First-principles data

1. Y6Th2N7 in Fm-3m: r2SCAN+rVV10 theoretical density 7.33 g/cc, ΔE vs. competing phases 55 meV per atom, energy of cohesion 6.64 eV/atom, N(E$_F$) 0.26 per eV per atom
2. Rh$_3$Te$_8$ in R$\bar{3}$: r2SCAN+rVV10 theoretical density 8.19 g/cc, ΔE vs. competing phases -19 meV per atom, energy of cohesion 3.82 eV/atom, N(E$_F$) 0.30 per eV per atom
3. cubic perovskite CsCaF3 in Pm-3m: DFT-r2SCAN theoretical density 4.14 g/cc, ΔE vs. competing phases -22 meV per atom, energy of cohesion 4.82 eV/atom
4. KCaH3 in Pnma: DFT-r2SCAN theoretical density 1.56 g/cc, ΔE vs. competing phases 34 meV per atom, energy of cohesion 2.47 eV/atom
5. CeIr2Be2 in I4/mmm: DFT-r2SCAN theoretical density 11.60 g/cc, energy of cohesion 5.73 eV/atom, N(E$_F$) 0.55 per eV per atom
6. Sr$_2$SnF$_6$ in C2/m: r2SCAN+rVV10 theoretical density 4.58 g/cc, ΔE vs. competing phases 15 meV per atom, energy of cohesion 5.07 eV/atom
7. NpGe$_3$ in P4/mmm: DFT-r2SCAN theoretical density 9.83 g/cc, ΔE vs. competing phases 31 meV per atom, energy of cohesion 4.35 eV/atom, N(E$_F$) 0.63 per eV per atom
8. ThOSe in P4/nmm: r2SCAN+rVV10 theoretical density 9.52 g/cc, ΔE vs. competing phases -109 meV per atom, energy of cohesion 7.24 eV/atom [measured: density 9.61 g/cm³ (PbFCl type, directly measured density)]
9. CsSiN2H in Immm: r2SCAN+rVV10 theoretical density 3.77 g/cc, ΔE vs. competing phases 13 meV per atom, energy of cohesion 4.33 eV/atom
10. Ba$_2$RhAg in Amm2: DFT-r2SCAN theoretical density 6.36 g/cc, energy of cohesion 3.30 eV/atom, N(E$_F$) 0.177 per eV per atom
11. ThCr2Si2-type BaPd$_2$As$_2$: DFT-r2SCAN theoretical density 7.81 g/cc, ΔE vs. competing phases 26 meV per atom, energy of cohesion 4.02 eV/atom, N(E$_F$) 0.43 per eV per atom
12. TaCo$_2$Ni in C2/m: DFT-r2SCAN theoretical density 12.47 g/cc, ΔE vs. competing phases -6 meV per atom, energy of cohesion 5.71 eV/atom, N(E$_F$) 0.38 per eV per atom
13. Ba$_3$Cd$_2$Zn$_4$O$_9$ in C2/m: DFT (LDA) theoretical density 7.11 g/cc
14. RbKS in Pnma: r2SCAN+rVV10 theoretical density 2.74 g/cc, ΔE vs. competing phases -22 meV per atom, energy of cohesion 2.88 eV/atom
15. Cs3Mg(PH2)2(PO4) in P21: DFT-r2SCAN theoretical density 3.02 g/cc, ΔE vs. competing phases 61 meV per atom, energy of cohesion 3.72 eV/atom
16. Ba$_2$BeBi$_2$ in Ibam: r2SCAN+rVV10 theoretical density 6.57 g/cc, ΔE vs. competing phases 81 meV per atom, energy of cohesion 3.49 eV/atom